{"formula": "SrSnC", "sg": "P4/nmm", "xc": "HSE12s", "elastic stiffness constant C33 [GPa]": 129.3, "elastic stiffness constant C44 [GPa]": 35.38, "isotropic Poisson ratio (VRH)": 0.197, "longitudinal wave velocity of the polycrystalline aggregate [km/s]": 4.317, "polycrystalline transverse sound velocity [km/s]": 2.653, "Θ_D (elastic) [K]": 305.7}
{"formula": "Ti4CN2", "sg": "I-4m2", "xc": "r²SCAN", "ρ_ph(300 K) in the ab plane [μΩ·cm]": 45.01, "e-ph resistivity at 300 K (I ∥ c) [μΩ·cm]": 51.78, "electron-phonon coupling strength λ": 0.738, "mean free path of electrons at 300 K [nm]": 2.662}
{"formula": "Ti2N2O", "sg": "I4/mmm", "xc": "DFT-LDA", "calculated energy band gap [eV]": 0.5}
{"formula": "KNaSe", "sg": "P4/nmm", "xc": "MACE-MPA-0 (machine-learned potential)", "remark": "without LO-TO splitting", "highest optical phonon frequency at Γ [cm-1]": 199}
{"formula": "CdIn2PbCl6", "sg": "R3", "xc": "r²SCAN", "lowest ω_opt(Γ) (< 0 if imaginary) [cm-1]": 27.91, "mean electronic dielectric constant ε_∞": 3.945, "n_∞ (orientational average)": 1.986, "linear birefringence (e-ray index minus o-ray index)": -0.035}
{"formula": "NbPd6Sn", "sg": "P4/mmm", "xc": "optB88-vdW", "mean density of states in a window of roughly ±0.2 eV centred on E_F [states/eV per atom]": 0.628}
{"formula": "TaCo2Ni", "sg": "P4/mmm", "case": "on the lattice of TaRh2Ni", "xc": "PET-OMat-S (machine-learned potential)", "remark": "without LO-TO splitting", "highest optical phonon frequency at Γ [cm-1]": 179}
{"formula": "germanium diarsenide", "sg": "Pa-3", "case": "on the lattice of SiAs2", "xc": "r²SCAN", "mean density of states in a window of roughly ±0.4 eV centred on E_F [states/eV per atom]": 0.246}
{"formula": "Rb2LuScS4", "sg": "P-3m1", "xc": "optB88-vdW", "calculated minimum direct band gap [eV]": 2.387}
{"formula": "CsBiN", "sg": "C2/m", "xc": "r²SCAN", "lattice constant a [Å]": 9.467, "unit-cell parameter b [Å]": 5.487, "cell length c [Å]": 9.155, "theoretical density [g/cm3]": 5.196, "mean nearest-neighbor separation [Å]": 2.524, "angle β between the conventional lattice vectors a and c [degrees]": 106.9}
{"formula": "AgCu2Sn4", "sg": "R-3m", "xc": "SevenNet-0 (machine-learned potential)", "bulk modulus K [GPa]": 64}
{"formula": "hcp ruthenium", "sg": "P63/mmc", "case": "-1% uniaxial strain along [1-100]", "xc": "GGA-PBEsol", "mean density of states in a window of roughly ±0.2 eV centred on E_F [states/eV per atom]": 0.780, "mean carrier speed at the Fermi energy [10⁵ m/s]": 6.683, "strain energy [meV atom⁻¹]": 2.178, "uniaxial stress σ (positive in tension) [GPa]": -5.603}